DFT results

Ag₃Cu₈AuO₆ [C2/m, monoclinic] by r2SCAN+U → D_calc 7.16 g/cm3, formation energy with respect to competing phases 108 meV per atom
CuS [F4̄3m, cubic] by r²SCAN → D_calc 4.61 g/cm3, formation energy with respect to competing phases 14 meV per atom, cohesive energy per atom 3.69 eV per atom, electronic density of states at the Fermi level N(EF) 0.82 per eV per atom [lab value: CuS (P63/mmc): cohesive energy 670.2 kJ/mol (298.15 K, atomisation enthalpy at 298 K); CuS (hexagonal, P63/mmc): density 4.6 g/cm³ (298 K)]
KNbS₂ [P6₃/mmc, hexagonal] by r²SCAN → D_calc 4.04 g/cm3, formation energy with respect to competing phases -5 meV per atom, cohesive energy per atom 4.69 eV per atom
LuMoC₂ [P6₃/mmc, hexagonal] by GGA-PBEsol → D_calc 10.59 g/cm3, formation energy with respect to competing phases 35 meV per atom, electronic density of states at the Fermi level N(EF) 0.49 per eV per atom
Ra₆Pt₂TlBi [Pmc2₁, orthorhombic] by r2SCAN+rVV10 → D_calc 7.99 g/cm3, formation energy with respect to competing phases 26 meV per atom, cohesive energy per atom 3.38 eV per atom, electronic density of states at the Fermi level N(EF) 0.37 per eV per atom
In4Sb3P [Pmm2] by r2SCAN+rVV10 → D_calc 5.52 g/cm3, formation energy with respect to competing phases 25 meV per atom, cohesive energy per atom 3.03 eV per atom, electronic density of states at the Fermi level N(EF) 0.00 per eV per atom
BiCd(OH)Te₂·5H₂O [Cm, monoclinic] by optB86b-vdW → D_calc 3.81 g/cm3, formation energy with respect to competing phases 42 meV per atom
Cs₂BeSnTe₄ [Fddd, orthorhombic] by r2SCAN+rVV10 → D_calc 4.63 g/cm3, formation energy with respect to competing phases 44 meV per atom, cohesive energy per atom 3.08 eV per atom
CaPbFeNbO₆ [R3, rhombohedral] by r2SCAN+U → D_calc 6.60 g/cm3
W₅Mo₄Re₃C₁₂ [Amm2, orthorhombic] by r²SCAN → D_calc 13.53 g/cm3, formation energy with respect to competing phases 13 meV per atom, cohesive energy per atom 7.48 eV per atom, electronic density of states at the Fermi level N(EF) 0.18 per eV per atom
AcTiO3 [I4/mcm] by r²SCAN → D_calc 8.35 g/cm3, formation energy with respect to competing phases -29 meV per atom, cohesive energy per atom 6.86 eV per atom, electronic density of states at the Fermi level N(EF) 0.31 per eV per atom
ScHf₂Pt₃SnGeBi [Imm2, orthorhombic] by r²SCAN → D_calc 12.13 g/cm3, formation energy with respect to competing phases 22 meV per atom, cohesive energy per atom 5.85 eV per atom
MgGa₆SiO₁₂ [R3̄, rhombohedral] by r²SCAN → D_calc 5.68 g/cm3, formation energy with respect to competing phases 112 meV per atom, cohesive energy per atom 5.10 eV per atom
Mn₂Ga₃AlO₈ [R3̄m, rhombohedral] by r2SCAN+U → D_calc 5.32 g/cm3, formation energy with respect to competing phases 4 meV per atom
K₃Na₂AlGe₂S₈ [P1, triclinic] by r²SCAN → D_calc 2.20 g/cm3, formation energy with respect to competing phases 53 meV per atom, cohesive energy per atom 3.60 eV per atom
PbSiF₆ [P2/c, monoclinic] by r2SCAN+rVV10 → D_calc 6.06 g/cm3, formation energy with respect to competing phases 18 meV per atom, cohesive energy per atom 4.80 eV per atom